formula; symmetry; theory; calculated energy gap [eV]
InNbZr₂; P4/mmm, tetragonal; r2SCAN+D3(BJ); 0.00